{"compound": "monoclinic hafnia", "system": "Al_{Hf}-Si_{Hf} pair, charge 0, spin 1/2, about C1 symmetry, nucleus: Hf with 7 O at 2.03 to 2.32 Å, 2.14 Å from the atom with the most spin", "method": "PBEsol on HSE06 geometries", "remark": "a lower, rearranged state exists; the isotropic part lacks core polarization", "isotropic component of the ¹⁷⁷Hf hyperfine tensor [MHz]": -11.9, "axial part (A∥ − A_iso)/2 of the ¹⁷⁷Hf hyperfine tensor [MHz]": -0.17}